Simulation summary

AlN, Hg on the Al site (HgAl), charge 0, spin 1/2, about C3v symmetry, nucleus: N with 4 Al at 1.89 Å, 2.86 Å from the atom with the most spin, mean of 3 alike by HSE06 → ¹⁴N principal hyperfine coupling constant (smallest in magnitude) 0.80 MHz, nitrogen-14 hyperfine interaction tensor eigenvalue with the middle absolute value 0.84 MHz, A(¹⁴N) principal value (largest in magnitude) 7.16 MHz, part of the ¹⁴N hyperfine constant a_iso due to core-electron spin polarization -1.99 MHz
GaN, Mn–As defect pair (MnGa–AsN), charge 0, spin 2, about C3v symmetry, nucleus: N with 3 Ga at 1.92 to 1.93 Å and 1 Mn at 1.99 Å, 1.99 Å from the atom with the most spin, mean of 3 alike by HSE06 → ¹⁴N principal hyperfine coupling constant (smallest in magnitude) 0.37 MHz, nitrogen-14 hyperfine interaction tensor eigenvalue with the middle absolute value -0.54 MHz, A(¹⁴N) principal value (largest in magnitude) 0.79 MHz, part of the ¹⁴N hyperfine constant a_iso due to core-electron spin polarization -0.17 MHz
BN (F-43m), Be on B's site next to interstitial H, charge -1, spin 1/2, about C3v symmetry, nucleus: N with 4 B at 1.55 to 1.59 Å, 1.89 Å from the atom with the most spin, mean of 3 alike by HSE06 (remark: this charge is never the stable one) → ¹⁴N principal hyperfine coupling constant (smallest in magnitude) 17.5 MHz, nitrogen-14 hyperfine interaction tensor eigenvalue with the middle absolute value 17.6 MHz, A(¹⁴N) principal value (largest in magnitude) 24.2 MHz, part of the ¹⁴N hyperfine constant a_iso due to core-electron spin polarization -1.54 MHz